First-principles data

DFT (LDA) predicts that CaO6Zn5 in P31m has an orientationally averaged effective hole mass (harmonic average) of 0.907 m_e. PBE0 predicts that At2Cs2ORb2 in I4/mmm has a bulk modulus of 10 GPa. DFT-r2SCAN predicts that SrZrSO6 in P312 (+3.6% shear strain between [11-20] and [0001]) has a min. optical phonon freq. at Γ (imag. as negative) of 51.25 cm^-1, a mean clamped-ion dielectric constant of 3.475 and an orientationally averaged refractive index in the long-wavelength limit of 1.864. DFT-HSE06 predicts that Ba3S4Sn in Pmm2 (at 6 GPa) has a calculated energy gap of 1.45 eV. OFR2 gives BaGeInZn2 in Imm2 a N(E) within ~0.2 eV of EF of 0.260 states/eV per atom. mTASK gives Au2BaO2 in I4_1/amd an average electron effective mass of 0.20 m_e. OFR2 gives AgCoCuTi in P4mm a formation enthalpy of -0.02 eV atom⁻¹. OFR2 gives VMoN2 in Pnnm (on the lattice of NbMoN2) a calculated energy gap of 0.00 eV.